DFT results

Q: What does PBEsol give for InGeBr3 (space group No. 148)?
A: The heat of formation is -0.69 eV per atom.